Crystal, Case, Functional, Work function [eV]
BaAg2Al, "film, in (11-20) orientation,, around 11 Å in thickness, indices relative to the ordered structure's axes", HSE06, 3.20